[r2SCAN] rutile MgF2, Ca-for-Mg substitution: distance from the Ca atom to its nearest neighbour, F (charge 0) = 2.18 Å, displacement of the Ca atom from the lattice site (charge 0) = 0.00 Å